First-principles data

Calculations on AgPS (space group Pnma) with an optimally tuned hybrid (PBE-based) yield a short-range HFX fraction αSR (tuned) of 25.7 % and a spread of the WF selected for tuning of 2.28 Å².